First-principles data

r²SCAN+rVV10 predicts that the band of the Si-F stretch of F bonded to Si (4 modes per cell) on amorphous SiO2 with 4.1 F per nm² (1.5 nm² cell) (remark: one small patch, and a learned potential made the glass) has a mean length of the bonds involved in the stretch of 1.571 angstrom and a Cartesian IFC between the bonded atoms in the bond direction of 33.4 eV/Å².